{"formula": "TaMoReSe6", "case": "As_Se center (next to 1 Mo and 2 Re) in a sheet, 1 in 18", "xc": "HSE06", "remark": "doubtful", "conduction band minimum below the vacuum level [eV]": 5.04}
{"formula": "InGa3AsSb3", "sg": "Cm", "case": "(010) surface, 13.8 Å film", "xc": "PBEsol", "remark": "doubtful", "mean density of states in a window of roughly ±0.2 eV centred on E_F [states/eV per atom]": 0.402}